When decomposition of adsorbed CH3C to adsorbed CH3 and adsorbed atomic carbon on the Mo(321) surface is calculated with optB88-vdW//rev-vdW-DF2 (remark: the same calculation in rev-vdW-DF2 missed its lab check), the forward barrier Ea,fwd, referenced to the adsorbed reactant is 1.09 eV. We ran RPBE//rev-vdW-DF2 on Ru(acac)3(ad) → Ru(CH3C(O)CHC(CH2)O)(acac)2(ad) + H(ad) at the ruthenium (0001) surface (acac: acetylacetonate) (remark: an adsorbed state has a lower form, perhaps behind a barrier; the reactant is unbound in this method, so this means little) and found that its forward barrier Ea,fwd, referenced to the adsorbed reactant is 0.24 eV. When decomposition of adsorbed CC(CF3)O to adsorbed CF3CO and adsorbed atomic carbon on the Rh(211) surface is calculated with RPBE//rev-vdW-DF2, the forward barrier Ea,fwd, referenced to the adsorbed reactant is 1.01 eV.